SnTe2 (space group Pnnm, #58) / PBEsol / DOS within ~0.2 eV of E_F: 0.383 states/eV per atom
RuAg2Cu3 (space group P3m1, #156), under biaxial strain of +2.4% in the (0001) plane / r2SCAN-L / DOS within ~0.2 eV of E_F: 0.525 states/eV per atom / near-E_F spin polarization: 2.08 %
FePt3Cd2 (space group P4/mmm, #123), with the lattice vectors of FePt3Zn2 / LDA / DOS within ~0.2 eV of E_F: 0.754 states/eV per atom / near-E_F spin polarization: -62.01 % / maximum local spin moment: 2.847 Bohr magnetons
Mo3Co3Cu (space group R3m, #160), under 8 GPa / N12 / DOS within ~0.2 eV of E_F: 1.108 states/eV per atom / near-E_F spin polarization: -2.83 % / maximum local spin moment: 0.638 Bohr magnetons